When the SiClF₂–TiSi₂(131) adsorption system (Strukturbericht C54 substrate, Si/Ti termination, Miller indices in the a < b < c setting) is calculated with RPBE//rev-vdW-DF2 (remark: the same calculation in rev-vdW-DF2 missed its lab check), the formation energy (against HF(g), SiH4(g), HCl(g) and H2(g)) is -3.92 eV. We ran optB88-vdW//rev-vdW-DF2 on CH₃CCH₂ adsorbate on NiSi₂(111), Si-terminated (remark: the same calculation in rev-vdW-DF2 missed its lab check) and found that its formation energy (against CH4(g) and H2(g)) is 2.29 eV. When the AlH₂(N(CH₃)₃) surface species on Ir(111) is calculated with rev-vdW-DF2 (remark: this method missed its lab check), the formation energy (against Al(s), CH4(g), NH3(g) and H2(g)) is -1.46 eV. We ran HSE06 (relaxed in HSE06) on O interstitial in amorphous InGaZnO₄ (at a site where it rests at charge 0 as a peroxide ion, with O bonded to In at 2.24 Å, In at 2.25 Å, In at 2.30 Å, and O bonded to Ga at 2.09 Å, Ga at 2.32 Å, Fermi level at the conduction band minimum, against ½O2) (remark: a learned potential made the glass; not checked against measurements, and a related check on crystals missed; one site in one model) and found that its formation energy (charge 0) is 1.13 eV, its formation energy (charge -1) is 0.17 eV and its formation energy (charge -2) is -1.04 eV. When CH3N(CH2)NH2 adsorbed on Cu(111) is calculated with r2SCAN+rVV10//rev-vdW-DF2 (remark: the same calculation in rev-vdW-DF2 missed its lab check), the formation energy (against CH4(g), NH3(g) and H2(g)) is 3.34 eV. When fluorine incorporated in place of oxygen in an amorphous oxide of In, Ga and Zn in the atomic ratio 1:3:6 (at an O site originally bonded to Ga at 1.87 Å, Ga at 1.92 Å, Zn at 2.02 Å, In at 2.42 Å, Fermi level at the conduction band minimum, against ½F2 and ½O2) is calculated with r2SCAN (remark: a learned potential made the glass; not checked against measurements; one site in one model; may include the glass's own relaxation; the ion has left its site, so it's more like an interstitial near a neutral vacancy), the formation energy (charge -1) is 0.89 eV. We ran rev-vdW-DF2 on TiHF on N/Ti-terminated TiN(100) (remark: this method missed its lab check) and found that its formation energy (against Ti(s) and HF(g)) is -1.61 eV. We ran HISS on an O vacancy near the interface of SiO₂ on Si₃N₄ (2.6 Å into the amorphous SiO2 from interface 2, at a site bonded to 2 Si, Fermi level at the VBM of amorphous Si3N4, against O2 molecules) (remark: one site in one model; not checked against measurements) and found that its formation energy (charge +1) is 4.47 eV and its formation energy (charge 0) is 5.04 eV. We ran rev-vdW-DF2 on PH2 adsorbed on Al/Co-terminated CoAl(110) (remark: this method missed its lab check) and found that its formation energy (against PH3(g) and H2(g)) is -2.04 eV. We ran rev-vdW-DF2 on CHCHC/Ru(0001) (remark: this method missed its lab check) and found that its formation energy (against CH4(g) and H2(g)) is 2.56 eV. We ran r2SCAN+rVV10//rev-vdW-DF2 on AlH2(N(CH3)3) adsorbed on Al/Rh-terminated RhAl(110) (remark: the same calculation in rev-vdW-DF2 missed its lab check) and found that its formation energy (against Al(s), CH4(g), NH3(g) and H2(g)) is -0.10 eV. When Ta(CH₃NCH₂)(N(CH₃)₂) surface species on Al-terminated Al₃Ta(110) is calculated with optB88-vdW//rev-vdW-DF2 (remark: the same calculation in rev-vdW-DF2 missed its lab check), the formation energy (against Ta(s), CH4(g), NH3(g) and H2(g)) is 2.45 eV.